Simulation summary

V6PtNi (Pm-3); PET-OMat-S (machine-learned potential); polycrystalline longitudinal sound velocity: 6.048 km s⁻¹; transverse sound velocity vt of the polycrystalline aggregate: 3.198 km s⁻¹; Debye temperature from elastic wave velocities: 448.6 K
cubic Zr₃HfO (No. 221); PET-OMAD-S (machine-learned potential); polycrystalline longitudinal sound velocity: 4.670 km s⁻¹; transverse sound velocity vt of the polycrystalline aggregate: 2.351 km s⁻¹; Debye temperature from elastic wave velocities: 299.3 K
zinc-blende ZnS (F-43m); PET-MAD-S 1.6 (machine-learned potential); polycrystalline longitudinal sound velocity: 5.407 km s⁻¹; transverse sound velocity vt of the polycrystalline aggregate: 2.884 km s⁻¹; Debye temperature from elastic wave velocities: 355.9 K; vs expt.: longitudinal speed of sound 5.36 km/s (sphalerite), transverse speed of sound 2.56 km/s (sphalerite, mean value for mineral), Debye temperature 315 K (zincblende)
cubic Sn₂Cu (No. 225); DFT-PBEsol; polycrystalline longitudinal sound velocity: 3.446 km s⁻¹; transverse sound velocity vt of the polycrystalline aggregate: 1.273 km s⁻¹; Debye temperature from elastic wave velocities: 154.3 K
triclinic Al₄SeS₅ (No. 1); DFT-PBEsol; polycrystalline longitudinal sound velocity: 4.867 km s⁻¹; transverse sound velocity vt of the polycrystalline aggregate: 2.937 km s⁻¹; Debye temperature from elastic wave velocities: 345.1 K
cubic GaAlSc₆N₂ (No. 225); DFT-HSE06; polycrystalline longitudinal sound velocity: 7.995 km s⁻¹; transverse sound velocity vt of the polycrystalline aggregate: 5.001 km s⁻¹; Debye temperature from elastic wave velocities: 640.0 K
cubic InPt₇ (No. 225); PET-MAD-S 1.6 (machine-learned potential); polycrystalline longitudinal sound velocity: 3.702 km s⁻¹; transverse sound velocity vt of the polycrystalline aggregate: 1.546 km s⁻¹; Debye temperature from elastic wave velocities: 207.8 K
triclinic Ca₂Li₂Br₅Cl (No. 1); DFT-HSE06; polycrystalline longitudinal sound velocity: 3.315 km s⁻¹; transverse sound velocity vt of the polycrystalline aggregate: 1.806 km s⁻¹; Debye temperature from elastic wave velocities: 198.3 K